First-principles data

| Crystal | System | Method | Remark | Axial part b of the ¹⁸⁹Os hyperfine interaction (A∥ = a$_{iso}$ + 2b) [MHz] |
|---|---|---|---|---|
| sapphire (Al$_{2}$O$_{3}$) | Os atom occupying an Al lattice site (OsAl), charge +1, spin 1, about C1 symmetry, nucleus: Os with 6 O at 1.94 to 2.02 Å, part of the defect and with the most spin | DD-PBE0 on HSE06 geometries | transition-metal guests' couplings missed their lab check; not fully relaxed; the orbital term is left out, and may be large; the isotropic part lacks core polarization | 45.6 |